Relaxed structures from a DFT study of interstitial Mn in Zn4SeS3 (P-43m)

They can include metastable forms and reference structures, such as a clean host or a free molecule. Learned potentials proposed many of the starting structures, and made any amorphous part.

A periodic cell (MnS18Se6Zn24, charge -1, atomic moments summing to 3.7 μB), relaxed in r2SCAN with forces of up to 0.16 eV/Å left:
49
Lattice="-5.4591 -5.4591 5.4591 -5.4591 5.4591 5.4591 -5.4591 0 -10.9182" pbc="T T T"
Zn -6.876 1.368 -6.826
Se -10.973 -0.027 -5.392
Se -5.469 -0.049 -5.428
S -8.152 2.642 -5.385
S -8.331 -2.704 -5.273
Zn -6.865 -1.434 -4.003
Zn -9.481 1.306 -4.017
Zn -9.58 -4.178 -3.926
S -10.553 2.952 -2.865
S -2.735 0.019 -2.78
S -10.93 -2.801 -2.674
S -8.179 -0.054 -2.663
S -5.465 2.69 -2.661
Zn -12.653 2.277 -2.311
Zn -4.101 -1.357 -1.518
Zn -9.531 -1.461 -1.381
Zn -6.873 1.371 -1.346
Zn -9.378 4.087 -1.289
Mn -13.185 0.626 -0.674
S -8.198 -2.766 0.006
Se -10.888 -0.047 0.025
Se -5.466 -0.044 0.005
S -8.14 2.707 0.087
Zn -9.548 -4.05 1.406
Zn -1.57 -1.452 1.363
Zn -6.903 -1.417 1.397
Zn -9.533 1.378 1.434
Zn -4.091 1.41 1.394
Zn -6.78 4.106 1.402
Zn -12.28 -1.442 1.455
S -8.256 -0.077 2.726
S -5.561 2.609 2.726
S -10.943 2.696 2.73
S -5.555 -2.705 2.759
S -13.542 0.015 2.807
S -2.782 0.061 2.751
Zn -6.873 -4.095 4.048
Zn -6.93 1.294 4.043
Zn -9.594 -1.378 4.149
Zn -4.098 -1.42 4.05
Zn -4.188 3.788 4.147
Zn -12.212 1.357 4.179
S -8.23 2.771 5.215
S -8.218 -2.792 5.426
Se -5.494 5.413 5.464
Se -10.779 0.097 5.623
Zn -6.874 -1.543 6.87
Zn -9.103 1.768 7.222
S -8.339 -0.415 8.214

A periodic cell (MnS18Se6Zn24, charge -1, atomic moments summing to 3.7 μB), relaxed in r2SCAN with forces of up to 0.20 eV/Å left:
49
Lattice="-5.4591 -5.4591 5.4591 -5.4591 5.4591 5.4591 -5.4591 0 -10.9182" pbc="T T T"
Mn -6.146 -0.724 -8.651
S -8.253 0.175 -8.058
Zn -6.801 1.532 -6.812
Zn -9.534 3.886 -6.741
S -8.227 -2.678 -5.483
Se -5.393 0.019 -5.49
Se -10.974 0.07 -5.399
S -8.111 2.719 -5.342
Zn -9.447 -4.072 -4.104
Zn -6.86 -1.39 -4.147
Zn -12.294 -1.447 -4.032
Zn -9.432 1.372 -4.017
S -10.829 -2.738 -2.752
S -2.688 0.056 -2.796
S -8.106 -0.031 -2.725
S -13.694 -0.297 -2.643
S -10.549 2.719 -2.547
Zn -12.779 1.827 -1.981
Zn -4.122 -1.318 -1.625
Zn -6.76 -4.027 -1.419
Zn -9.534 -1.323 -1.378
Zn -6.797 1.391 -1.402
Zn -9.245 4.099 -1.28
S -8.169 -2.724 -0.079
Se -11.003 0.1 -0.15
Se -16.357 -0.015 -0.009
Se -5.392 -0.024 -0.015
S -8.058 2.686 0.083
Zn -6.838 -1.459 1.331
Zn -9.557 1.325 1.299
Zn -9.476 -3.998 1.368
Zn -12.187 -1.309 1.365
Zn -4.033 1.457 1.366
Zn -6.779 4.075 1.42
S -8.2 -0.091 2.603
S -10.946 2.731 2.584
S -10.88 -2.714 2.724
S -13.544 0.042 2.728
S -5.454 2.687 2.731
S -5.518 -2.719 2.764
Zn -6.866 1.3 3.908
Zn -6.863 -4.064 4.089
Zn -9.504 -1.363 4.059
Zn -4.137 -1.354 4.102
S -8.471 2.516 4.942
S -8.169 -2.712 5.438
Se -10.87 0.028 5.498
Zn -7.702 3.126 6.941
Zn -9.419 1.354 7.061

A periodic cell (MnS18Se6Zn24, atomic moments summing to 2.9 μB), relaxed in r2SCAN with forces of up to 0.12 eV/Å left:
49
Lattice="-5.4591 -5.4591 5.4591 -5.4591 5.4591 5.4591 -5.4591 0 -10.9182" pbc="T T T"
Zn -6.868 1.37 -6.896
Zn -9.508 -1.393 -6.839
S -8.198 -2.746 -5.47
Se -5.489 -0.044 -5.515
S -8.187 2.687 -5.504
Se -10.917 -0.021 -5.441
Zn -9.525 -4.092 -4.104
Zn -6.862 -1.424 -4.097
Zn -4.112 1.302 -4.09
Zn -9.512 1.396 -4.072
Zn -12.311 4.037 -4.053
S -10.923 -2.767 -2.764
S -8.174 -0.014 -2.767
S -13.63 -0.009 -2.718
S -2.71 -0.035 -2.693
S -10.903 2.715 -2.738
S -5.492 2.667 -2.748
Zn -9.59 -1.344 -1.503
Zn -4.079 -1.455 -1.379
Zn -12.318 1.412 -1.409
Zn -6.874 1.375 -1.402
Zn -9.49 4.062 -1.425
Se -10.941 0.01 -0.027
Se -5.428 0.016 -0.021
S -8.187 2.71 -0.026
S -8.424 -2.461 0.18
Mn -6.987 -4.023 0.715
Zn -12.297 -1.466 1.327
Zn -6.808 -1.317 1.422
Zn -9.489 1.365 1.353
Zn -4.058 1.407 1.395
Zn -6.873 3.977 1.42
S -13.652 -0.075 2.612
S -10.866 2.73 2.643
S -2.741 -0.025 2.704
S -5.467 -2.744 2.762
S -8.173 0.038 2.762
S -5.458 2.684 2.761
Zn -12.273 1.333 3.832
Zn -9.465 -1.495 3.93
Zn -4.047 4.04 4.041
Zn -6.851 -4.09 4.104
Zn -6.849 1.396 4.111
S -8.182 -2.744 5.446
Se -10.77 -0.196 5.54
S -8.191 2.717 5.481
Se -5.455 5.409 5.451
Zn -6.873 -1.413 6.857
Zn -9.507 1.399 6.869

A periodic cell (MnS18Se6Zn24, charge +2, atomic moments summing to 4.6 μB), relaxed in r2SCAN:
49
Lattice="-5.4591 -5.4591 5.4591 -5.4591 5.4591 5.4591 -5.4591 0 -10.9182" pbc="T T T"
Zn -6.956 1.359 -6.861
Zn -9.537 -1.38 -6.827
Se -5.498 0.018 -5.459
S -8.225 2.725 -5.459
S -8.222 -2.725 -5.437
Zn -9.548 -4.106 -4.104
Zn -6.924 -1.361 -4.08
Zn -9.604 1.446 -4.069
S -11.05 -2.825 -2.826
S -8.251 0.03 -2.67
S -2.772 0.013 -2.748
S -10.975 2.755 -2.741
S -5.582 -2.63 -2.648
Zn -9.756 -1.546 -1.56
Zn -6.733 1.59 -1.543
Zn -6.916 -4.068 -1.382
Zn -4.064 -1.367 -1.389
Zn -12.387 1.458 -1.444
Zn -9.598 4.076 -1.427
S -8.23 -2.643 -0.01
Se -10.951 0.031 -0.02
Mn -8.24 0.018 -0.041
Se -5.522 0.035 0.004
Se -0.044 -0.026 -0.01
S -8.236 2.695 -0.01
Zn -9.541 -4.065 1.377
Zn -12.406 -1.379 1.38
Zn -1.457 -1.386 1.384
Zn -4.085 1.452 1.437
Zn -6.877 4.065 1.419
Zn -9.724 1.559 1.543
Zn -6.729 -1.517 1.553
S -10.873 -2.619 2.637
S -13.686 0.006 2.742
S -8.213 0.042 2.661
S -2.802 -0.013 2.708
S -5.493 2.751 2.731
S -5.419 -2.812 2.801
Zn -6.907 -4.089 4.092
Zn -9.532 -1.346 4.072
Zn -6.868 1.453 4.067
Zn -4.09 4.065 4.066
S -8.252 -2.725 5.428
S -8.241 2.737 5.445
Se -10.967 0.012 5.456
Se -5.506 0.012 5.454
Zn -6.935 -1.385 6.816
Zn -9.51 1.365 6.846
S -8.207 -0.012 8.2

A periodic cell (MnS18Se6Zn24, charge +2, net moment 5 μB), relaxed in HSE06:
49
Lattice="-5.4591 -5.4591 5.4591 -5.4591 5.4591 5.4591 -5.4591 0 -10.9182" pbc="T T T"
Zn -6.822 1.52 -6.869
Mn -6.806 -1.402 -6.85
S -8.173 -2.762 -5.483
S -8.17 2.739 -5.462
Se -5.388 0.019 -5.437
Zn -9.399 1.299 -4.144
Zn -9.551 -4.158 -3.986
Zn -6.814 -1.421 -3.925
S -10.876 -2.721 -2.762
S -10.892 2.695 -2.757
S -8.16 -0.012 -2.709
S -2.697 -0.039 -2.747
S -5.429 2.708 -2.732
Zn -9.483 -1.427 -1.394
Zn -4.035 -1.419 -1.428
Zn -12.296 1.181 -1.43
Zn -6.798 1.377 -1.393
Zn -9.333 4.042 -1.395
Se -16.325 0.004 -0.05
S -8.154 -2.755 -0.027
Se -10.86 -0.037 0.011
Se -5.419 -0.045 -0.018
S -8.134 2.69 0.002
Zn -4.118 1.475 1.291
Zn -12.26 -1.428 1.395
Zn -6.847 -1.409 1.371
Zn -9.47 1.379 1.396
Zn -6.818 4.043 1.39
Zn -9.382 -3.979 1.49
S -5.469 -2.78 2.675
S -13.582 -0.013 2.709
S -8.166 -0.038 2.703
S -2.708 -0.027 2.704
S -10.876 2.682 2.728
S -5.438 2.702 2.727
Zn -6.851 -4.088 4.026
Zn -9.489 -1.406 4.044
Zn -4.23 -1.429 4.024
Zn -6.856 1.367 4.005
Zn -4.043 4.027 4.022
Zn -12.265 1.374 4.073
S -8.151 -2.755 5.424
Se -10.891 -0.039 5.444
S -8.191 2.675 5.407
Se -5.467 0.007 5.455
Zn -6.843 4.026 6.648
Zn -6.849 -1.434 6.821
Zn -9.509 1.367 6.822
S -8.188 -0.055 8.134

A periodic cell (MnS18Se6Zn24, charge +1, net moment 4 μB), relaxed in HSE06 with forces of up to 0.13 eV/Å left:
49
Lattice="-5.4591 -5.4591 5.4591 -5.4591 5.4591 5.4591 -5.4591 0 -10.9182" pbc="T T T"
Mn -6.851 -1.405 -7.283
Zn -6.871 1.557 -6.828
S -8.176 -2.724 -5.534
Se -5.454 0.006 -5.503
S -8.188 2.795 -5.409
Zn -9.443 1.335 -4.131
Zn -9.555 -4.106 -4.049
Zn -6.839 -1.419 -4.048
S -10.895 -2.713 -2.752
S -8.161 -0.027 -2.752
S -2.734 -0.001 -2.754
S -5.45 2.695 -2.723
S -10.728 2.565 -2.584
Zn -4.087 -1.397 -1.468
Zn -6.825 -4.061 -1.399
Zn -9.49 -1.407 -1.414
Zn -12.279 1.208 -1.38
Zn -6.838 1.362 -1.4
Zn -9.348 4.032 -1.348
S -8.179 -2.751 -0.028
Se -10.872 -0.067 0.047
Se -5.445 -0.035 -0.013
Se -0.018 -0.004 -0.023
S -8.108 2.694 0.042
Zn -4.122 1.468 1.305
Zn -9.48 -4.025 1.409
Zn -6.868 -1.413 1.369
Zn -9.486 1.384 1.392
Zn -6.829 4.082 1.409
Zn -12.291 -1.4 1.46
S -5.479 -2.747 2.694
S -13.633 0.024 2.729
S -8.178 -0.032 2.706
S -10.913 2.7 2.687
S -5.457 2.742 2.724
S -2.885 0.176 2.86
Zn -6.872 -4.067 4.033
Zn -9.516 -1.396 4.042
Zn -6.858 1.381 3.994
Zn -4.246 -1.373 4.065
Zn -4.072 4.052 4.057
S -8.251 2.674 5.342
S -8.184 -2.728 5.425
Se -10.9 -0.006 5.451
Se -5.532 0.021 5.502
Zn -6.947 3.996 6.659
Zn -9.513 1.398 6.841
Zn -6.893 -1.427 6.863
S -8.21 -0.025 8.174

A periodic cell (MnS18Se6Zn24, net moment 3 μB), relaxed in HSE06 with forces of up to 0.11 eV/Å left:
49
Lattice="-5.4591 -5.4591 5.4591 -5.4591 5.4591 5.4591 -5.4591 0 -10.9182" pbc="T T T"
S -8.18 -0.002 -8.179
Zn -6.852 1.36 -6.832
Se -5.43 -0.028 -5.45
Se -10.93 -0.009 -5.418
S -8.141 2.679 -5.421
S -8.337 -2.599 -5.261
Zn -12.252 -1.513 -4.084
Zn -9.432 1.326 -4.06
Zn -9.533 -4.119 -3.958
Zn -6.781 -1.386 -3.988
Zn -12.324 4.011 -3.995
S -10.699 2.822 -2.804
S -10.918 -2.773 -2.67
S -8.144 -0.025 -2.677
S -2.752 -0.036 -2.726
S -5.456 2.722 -2.714
Zn -11.991 1.483 -1.509
Zn -6.809 -4.084 -1.355
Zn -9.485 -1.438 -1.383
Zn -4.067 -1.408 -1.375
Zn -6.828 1.393 -1.366
Mn -14.323 1.27 -1.336
Zn -9.399 4.085 -1.348
S -8.181 -2.769 0.011
Se -10.84 -0.008 0.01
Se -5.47 -0.034 0.039
S -8.142 2.713 0.042
Zn -9.52 -4.067 1.421
Zn -12.282 -1.39 1.385
Zn -6.909 -1.41 1.418
Zn -9.473 1.383 1.434
Zn -4.077 1.38 1.428
Zn -6.821 4.064 1.429
S -5.544 -2.74 2.789
S -13.574 -0.002 2.75
S -8.209 -0.035 2.779
S -5.532 2.635 2.755
S -10.89 2.699 2.757
Zn -4.083 -1.371 4.037
Zn -6.94 -4.101 4.079
Zn -9.55 -1.409 4.116
Zn -6.906 1.349 4.112
Zn -4.121 3.865 4.116
S -8.217 -2.773 5.477
Se -10.875 0.029 5.533
S -8.173 2.754 5.464
Se -5.473 5.432 5.46
Zn -9.44 1.487 6.945
S -8.355 -0.317 8.081

A periodic cell (MnS18Se6Zn24, charge -1, net moment 4 μB), relaxed in HSE06 with forces of up to 0.14 eV/Å left:
49
Lattice="-5.4591 -5.4591 5.4591 -5.4591 5.4591 5.4591 -5.4591 0 -10.9182" pbc="T T T"
Zn -6.852 -1.333 -9.512
S -8.171 -0.076 -8.029
Zn -9.534 -1.441 -6.739
Zn -6.873 1.374 -6.723
S -8.298 2.731 -5.439
S -8.209 -2.743 -5.346
Se -5.394 0.121 -5.287
Zn -9.658 -4.08 -4.064
Zn -6.858 -1.337 -4.042
Zn -9.608 1.409 -4.025
Zn -12.376 -1.393 -3.916
S -10.987 -2.762 -2.65
S -5.541 -2.735 -2.702
S -2.764 -0.223 -2.698
S -8.334 -0.068 -2.732
S -5.777 2.636 -2.725
S -10.976 2.751 -2.683
S -13.68 0.016 -2.621
Zn -6.923 -4.108 -1.428
Zn -9.608 -1.435 -1.354
Zn -7.077 1.28 -1.37
Zn -4.103 -1.491 -1.347
Zn -12.352 1.427 -1.324
Zn -9.641 4.141 -1.337
S -8.17 -2.708 -0.081
Se -5.43 0.051 -0.022
S -8.279 2.756 -0.041
Se -10.985 -0.02 0.067
Zn -6.777 -1.44 1.343
Zn -12.477 -1.388 1.43
Zn -9.605 1.483 1.39
Zn -6.873 3.997 1.396
Zn -4.08 1.271 1.638
Zn -9.271 -3.845 1.71
S -8.01 0.29 2.533
S -5.363 -2.704 2.743
S -13.771 0.017 2.738
S -5.449 2.75 2.798
Zn -8.676 -1.803 3.165
Zn -7.229 -3.787 3.765
Zn -6.862 1.469 4.137
Zn -4.168 4.142 4.162
Mn -10.339 -2.234 4.87
Se -5.644 -5.323 5.381
Se -10.958 0.044 5.493
Se -5.542 -0.034 5.52
S -8.201 2.726 5.547
S -8.22 -2.835 5.781
Zn -9.505 1.362 6.913

A periodic cell (MnS18Se6Zn24, charge +3, net moment 4 μB), relaxed in HSE06 with forces of up to 0.12 eV/Å left:
49
Lattice="-5.4591 -5.4591 5.4591 -5.4591 5.4591 5.4591 -5.4591 0 -10.9182" pbc="T T T"
S -8.172 -0.002 -8.182
Zn -6.876 1.375 -6.834
S -8.189 -2.789 -5.46
Se -5.459 0.006 -5.455
S -8.185 2.815 -5.46
Zn -9.497 1.373 -4.086
Zn -6.838 -1.386 -4.037
Zn -9.661 -3.847 -3.896
S -10.815 2.832 -2.837
S -5.458 -2.702 -2.723
S -8.203 -0.004 -2.737
S -2.679 -0.027 -2.695
S -11.015 -2.63 -2.627
S -13.68 0.026 -2.615
S -5.354 2.604 -2.618
Zn -12.174 1.622 -1.565
Zn -6.817 -4.004 -1.383
Zn -9.501 -1.377 -1.383
Zn -4.041 -1.398 -1.384
Zn -6.877 1.346 -1.354
Zn -9.503 4.11 -1.398
S -8.213 -2.733 -0.01
Se -16.275 0.017 -0.025
Mn -13.646 -0.021 -0.006
Se -11.021 0.026 0.019
Se -5.458 -0.04 -0.001
S -8.229 2.722 -0.039
Zn -4.037 1.347 1.35
Zn -9.457 -4.116 1.403
Zn -6.877 -1.397 1.383
Zn -1.417 -1.378 1.385
Zn -6.904 4.059 1.353
Zn -9.513 1.473 1.452
Zn -12.13 -1.596 1.589
S -13.612 0.023 2.615
S -5.562 2.603 2.614
S -5.46 -2.702 2.721
S -8.237 -0.025 2.693
Zn -4.248 3.858 3.872
Zn -6.859 -3.99 4.011
Zn -4.079 -1.388 4.035
Zn -9.475 -1.399 4.105
Zn -6.917 1.344 4.057
S -8.148 -2.735 5.493
Se -10.917 -0.009 5.459
Se -5.457 0.003 5.454
S -8.161 2.727 5.468
Zn -9.565 1.456 6.838
Zn -6.873 -1.351 6.857

A periodic cell (MnS18Se6Zn24, charge -3, net moment 4 μB), relaxed in HSE06:
49
Lattice="-5.4591 -5.4591 5.4591 -5.4591 5.4591 5.4591 -5.4591 0 -10.9182" pbc="T T T"
Zn -6.843 1.432 -6.97
S -7.935 -2.294 -5.733
Se -5.287 0.146 -5.596
S -8.183 2.726 -5.501
Zn -6.695 -1.208 -4.14
Zn -9.512 1.467 -4.045
Zn -12.377 3.946 -3.994
Zn -9.034 -3.419 -3.909
S -11.13 -2.634 -2.885
S -8.074 0.132 -2.808
S -2.674 -0.053 -2.727
S -10.917 2.702 -2.727
Zn -7.447 -3.667 -2.051
Zn -9.164 -1.752 -1.797
Zn -4.053 -1.442 -1.435
Zn -6.827 1.488 -1.421
Zn -9.524 3.881 -1.343
Zn -13.062 0.75 -0.386
Se -10.643 -0.129 -0.252
Se -5.447 -0.006 -0.045
S -8.021 -2.728 0.132
S -8.144 2.64 0.107
Zn -11.997 -1.437 1.23
Mn -14.596 -0.455 1.261
Zn -9.54 1.262 1.347
Zn -4.055 1.435 1.301
Zn -6.774 4.096 1.322
Zn -9.343 -4.073 1.382
Zn -6.814 -1.348 1.463
S -2.753 0.066 2.627
S -10.838 2.755 2.601
S -10.756 -2.817 2.701
S -5.445 2.708 2.674
S -5.428 -2.687 2.786
S -8.169 0.009 2.78
S -13.162 -0.589 3.12
Zn -6.896 -3.993 4.031
Zn -4.085 -1.239 4.022
Zn -9.607 -1.32 4.08
Zn -6.879 1.47 4.051
S -8.227 -2.662 5.394
Se -10.998 0.121 5.38
Se -5.71 5.31 5.354
Se -5.493 0.088 5.458
S -8.264 2.689 5.475
Zn -6.993 -1.26 6.822
Zn -9.61 1.344 6.858
S -8.237 0.087 8.191
Zn -9.533 -1.352 9.443

A periodic cell (MnS18Se6Zn24, charge -2, net moment 3 μB), relaxed in HSE06 with forces of up to 0.10 eV/Å left:
49
Lattice="-5.4591 -5.4591 5.4591 -5.4591 5.4591 5.4591 -5.4591 0 -10.9182" pbc="T T T"
Zn -6.72 1.347 -6.916
S -7.869 -2.443 -5.99
Se -10.892 0.026 -5.457
S -8.097 2.712 -5.545
Se -5.501 -0.06 -5.384
Zn -9.455 1.454 -4.104
Zn -7.132 -1.718 -3.869
Zn -8.988 -3.493 -3.849
S -10.661 3.026 -2.941
S -10.959 -2.643 -2.769
S -2.621 0.034 -2.788
S -8.18 0.096 -2.743
Zn -7.296 -3.549 -2.052
Zn -6.801 1.447 -1.462
Zn -3.896 -1.367 -1.41
Zn -9.543 -1.332 -1.439
Zn -9.488 3.987 -1.185
Zn -13.338 0.713 -0.432
Se -5.402 -0.002 -0.082
Se -10.907 0.103 -0.05
S -8.191 -2.671 -0.032
S -8.085 2.64 0.077
Zn -9.44 -4.127 1.288
Zn -12.063 -1.499 1.331
Zn -6.835 -1.376 1.311
Mn -14.811 -0.523 1.345
Zn -4.034 1.438 1.284
Zn -6.735 4.111 1.319
Zn -1.468 -1.405 1.39
Zn -9.455 1.338 1.428
S -5.421 -2.666 2.635
S -2.712 0.109 2.628
S -10.738 -2.813 2.71
S -8.13 -0.054 2.739
S -5.465 2.654 2.656
S -10.652 2.789 2.713
S -13.261 -0.413 3.028
Zn -6.853 -3.906 3.945
Zn -4.073 -1.293 3.946
Zn -4.071 3.972 3.945
Zn -9.566 -1.321 4.092
Zn -6.849 1.387 4.052
Se -5.633 5.369 5.232
Se -10.998 0.13 5.336
S -8.156 -2.661 5.408
S -8.178 2.668 5.482
Zn -9.56 1.307 6.826
Zn -6.879 -1.336 6.87
S -8.222 -0.004 8.192

A periodic cell (MnS18Se6Zn24, charge +2, net moment 5 μB), relaxed in DD-RSH-CAM:
49
Lattice="-5.4591 -5.4591 5.4591 -5.4591 5.4591 5.4591 -5.4591 0 -10.9182" pbc="T T T"
Zn -6.823 1.532 -6.87
Mn -6.803 -1.397 -6.848
S -8.18 -2.767 -5.48
S -8.173 2.746 -5.458
Se -5.378 0.031 -5.426
Zn -9.401 1.302 -4.141
Zn -9.548 -4.154 -3.988
Zn -6.815 -1.421 -3.917
S -10.873 -2.715 -2.766
S -10.887 2.69 -2.765
S -8.163 -0.007 -2.704
S -2.699 -0.043 -2.747
S -5.431 2.707 -2.73
Zn -9.482 -1.426 -1.392
Zn -4.036 -1.42 -1.428
Zn -12.295 1.17 -1.43
Zn -6.796 1.375 -1.389
Zn -9.324 4.042 -1.395
Se -16.32 0.011 -0.054
S -8.154 -2.757 -0.029
Se -10.855 -0.037 0.016
Se -5.417 -0.048 -0.016
S -8.131 2.686 0.006
Zn -4.116 1.474 1.29
Zn -12.257 -1.428 1.397
Zn -6.849 -1.41 1.367
Zn -9.467 1.377 1.399
Zn -6.817 4.041 1.392
Zn -9.381 -3.978 1.491
S -5.474 -2.784 2.67
S -13.577 -0.009 2.707
S -8.166 -0.043 2.704
S -2.716 -0.02 2.697
S -10.873 2.678 2.729
S -5.438 2.699 2.728
Zn -6.852 -4.091 4.024
Zn -9.489 -1.408 4.045
Zn -4.243 -1.427 4.024
Zn -6.857 1.365 4.003
Zn -4.045 4.027 4.021
Zn -12.262 1.373 4.074
S -8.15 -2.757 5.422
Se -10.893 -0.043 5.444
S -8.195 2.67 5.404
Se -5.471 0.014 5.461
Zn -6.843 4.028 6.635
Zn -6.851 -1.434 6.818
Zn -9.512 1.364 6.819
S -8.194 -0.058 8.13

A periodic cell (MnS18Se6Zn24, charge +1, net moment 4 μB), relaxed in DD-RSH-CAM with forces of up to 0.13 eV/Å left:
49
Lattice="-5.4591 -5.4591 5.4591 -5.4591 5.4591 5.4591 -5.4591 0 -10.9182" pbc="T T T"
Mn -6.83 -1.381 -7.258
Zn -6.865 1.613 -6.805
S -8.195 -2.736 -5.56
Se -5.444 0.006 -5.498
S -8.201 2.822 -5.394
Zn -9.557 -4.108 -4.054
Zn -6.855 -1.432 -4.056
Zn -9.423 1.328 -4.122
S -10.899 -2.704 -2.766
S -2.747 0.006 -2.769
S -8.141 -0.037 -2.745
S -5.453 2.699 -2.709
S -10.664 2.542 -2.544
Zn -4.103 -1.392 -1.495
Zn -6.815 -4.054 -1.402
Zn -9.49 -1.408 -1.423
Zn -12.266 1.188 -1.385
Zn -6.835 1.36 -1.39
Zn -9.299 4.033 -1.331
S -8.179 -2.748 -0.041
Se -5.444 -0.048 -0.01
Se -0.047 -0.01 0.003
Se -10.868 -0.085 0.052
S -8.085 2.696 0.069
Zn -4.13 1.479 1.307
Zn -9.481 -4.005 1.409
Zn -6.863 -1.434 1.364
Zn -9.484 1.382 1.39
Zn -6.816 4.09 1.427
Zn -12.29 -1.398 1.475
S -5.468 -2.757 2.695
S -8.184 -0.058 2.684
S -13.624 0.034 2.733
S -10.923 2.705 2.661
S -5.456 2.739 2.736
S -2.901 0.251 2.901
Zn -6.87 -4.077 4.026
Zn -9.512 -1.401 4.05
Zn -6.858 1.352 3.965
Zn -4.267 -1.352 4.057
Zn -4.09 4.068 4.066
S -8.288 2.632 5.262
S -8.173 -2.738 5.425
Se -10.907 -0.011 5.446
Se -5.533 0.041 5.513
Zn -7.015 3.935 6.624
Zn -9.497 1.405 6.834
Zn -6.903 -1.419 6.857
S -8.214 -0.023 8.182

A periodic cell (MnS18Se6Zn24, charge -1, net moment 4 μB), relaxed in DD-RSH-CAM:
49
Lattice="-5.4591 -5.4591 5.4591 -5.4591 5.4591 5.4591 -5.4591 0 -10.9182" pbc="T T T"
S -8.139 -0.109 -7.979
Zn -9.537 -1.455 -6.715
Zn -6.868 1.385 -6.703
S -8.321 2.738 -5.447
S -8.186 -2.744 -5.344
Se -5.384 0.119 -5.275
Zn -9.656 -4.066 -4.073
Zn -6.843 -1.344 -4.028
Zn -9.621 1.413 -4.032
Zn -12.373 -1.399 -3.925
S -8.369 -0.094 -2.757
S -10.994 -2.771 -2.65
S -5.535 -2.75 -2.689
S -2.792 -0.201 -2.672
S -5.824 2.586 -2.747
S -10.972 2.768 -2.687
S -13.656 0.016 -2.62
Zn -6.942 -4.124 -1.449
Zn -9.621 -1.452 -1.353
Zn -7.119 1.228 -1.394
Zn -4.106 -1.511 -1.334
Zn -12.337 1.432 -1.328
Zn -9.636 4.148 -1.34
S -8.159 -2.702 -0.093
S -8.251 2.771 -0.062
Se -5.411 0.068 -0.035
Se -10.969 -0.02 0.069
Zn -6.765 -1.44 1.332
Zn -12.474 -1.394 1.417
Zn -1.398 -1.332 1.397
Zn -9.592 1.505 1.375
Zn -6.928 4.021 1.448
Zn -9.272 -3.817 1.712
Zn -4.05 1.217 1.685
S -7.947 0.352 2.465
S -5.351 -2.697 2.736
S -13.786 0.005 2.709
S -5.428 2.76 2.766
Zn -8.688 -1.704 3.18
Zn -7.222 -3.768 3.776
Zn -6.855 1.493 4.12
Zn -4.163 4.154 4.141
Mn -10.366 -2.27 4.897
Se -5.636 -5.322 5.374
Se -5.557 -0.026 5.504
Se -11.008 0.059 5.529
S -8.207 2.712 5.554
S -8.203 -2.887 5.821
Zn -9.5 1.348 6.923

A periodic cell (MnS18Se6Zn24, charge -2, net moment 3 μB), relaxed in DD-RSH-CAM:
49
Lattice="-5.4591 -5.4591 5.4591 -5.4591 5.4591 5.4591 -5.4591 0 -10.9182" pbc="T T T"
Zn -6.739 1.354 -6.902
S -8.003 -2.465 -5.875
Se -10.89 0.065 -5.477
S -8.129 2.732 -5.518
Se -5.51 -0.065 -5.385
Zn -9.47 1.461 -4.075
Mn -9.327 4.831 -4.096
Zn -7.083 -1.696 -3.855
Zn -9.107 -3.463 -3.767
S -10.76 2.935 -2.86
S -2.613 0.012 -2.796
S -11.055 -2.547 -2.711
S -8.148 0.117 -2.744
Zn -7.316 -3.682 -2.038
Zn -9.466 -1.359 -1.471
Zn -6.802 1.486 -1.453
Zn -3.91 -1.359 -1.43
Zn -9.51 3.945 -1.171
Zn -13.2 0.719 -0.553
Se -5.41 0.002 -0.093
Se -10.842 0.085 -0.055
S -8.182 -2.7 -0.021
S -8.088 2.633 0.112
Zn -9.418 -4.152 1.285
Zn -11.986 -1.527 1.323
Zn -6.844 -1.373 1.3
Zn -4.025 1.428 1.265
Zn -6.722 4.116 1.304
Zn -1.455 -1.398 1.38
Zn -9.451 1.337 1.46
S -5.437 -2.647 2.636
S -2.703 0.113 2.626
S -5.436 2.671 2.634
S -10.691 -2.84 2.718
S -8.106 -0.045 2.745
S -10.691 2.772 2.726
S -13.19 -0.554 3.083
Zn -6.869 -3.902 3.94
Zn -4.088 -1.263 3.923
Zn -6.835 1.427 4.032
Zn -9.56 -1.306 4.081
Se -5.637 5.384 5.214
Se -10.998 0.15 5.317
S -8.163 -2.649 5.4
S -8.172 2.697 5.458
Zn -6.897 -1.289 6.823
Zn -9.583 1.373 6.784
S -8.244 0.051 8.124
Zn -9.521 -1.433 9.369

A periodic cell (MnS18Se6Zn24, charge -2, net moment 5 μB), relaxed in DD-RSH-CAM:
49
Lattice="-5.4591 -5.4591 5.4591 -5.4591 5.4591 5.4591 -5.4591 0 -10.9182" pbc="T T T"
Zn -6.752 1.367 -6.952
S -7.793 -2.288 -6.031
S -8.118 2.767 -5.549
Se -5.449 0.025 -5.417
Se -10.919 0.057 -5.437
Zn -9.446 1.46 -4.108
Mn -9.325 4.828 -4.08
Zn -8.848 -3.361 -4.022
Zn -12.342 -1.331 -4.016
Zn -6.939 -1.551 -3.943
S -10.919 -2.716 -2.863
S -10.733 2.945 -2.887
S -2.65 0.018 -2.794
S -8.154 0.106 -2.756
S -13.672 0.019 -2.682
Zn -7.33 -3.673 -2.103
Zn -9.498 -1.406 -1.515
Zn -6.809 1.476 -1.455
Zn -3.921 -1.384 -1.421
Zn -9.531 3.908 -1.144
Zn -13.278 0.812 -0.434
Se -0.327 -0.138 -0.194
S -8.142 -2.682 -0.069
Se -10.88 0.049 -0.105
Se -5.412 -0.004 -0.09
S -8.106 2.596 0.122
Zn -9.375 -4.086 1.28
Zn -6.817 -1.392 1.315
Zn -4.054 1.461 1.258
Zn -6.768 4.109 1.311
Zn -12.001 -1.496 1.366
Zn -1.547 -1.46 1.438
Zn -9.477 1.271 1.43
S -2.756 0.138 2.62
S -5.486 2.662 2.648
S -10.694 -2.827 2.728
S -5.433 -2.673 2.69
S -8.121 -0.072 2.746
S -10.684 2.75 2.701
S -13.187 -0.566 3.175
Zn -4.157 4.042 3.929
Zn -6.904 -3.921 3.971
Zn -4.107 -1.244 3.963
Zn -6.872 1.406 4.048
Zn -9.578 -1.296 4.113
S -8.172 -2.625 5.428
Se -10.995 0.149 5.38
S -8.228 2.642 5.485
Zn -9.57 1.306 6.875
